We ran RPBE on r2SCAN geometries on dissolved Pt in ZrSi2 (Cmcm) (rich limits set by the pure elements or spontaneous vacancies, ignoring other compounds) (remark: the same calculation in r2SCAN missed its lab check; this route is in doubt) and found that its equilibrium activation energy for diffusion by the Zr vacancy mechanism, relative to its most stable site (Zr-rich limit) is 10.14 eV and its Q (V_Zr mechanism, equilibrium, Si-rich, from the most stable site) is 5.99 eV.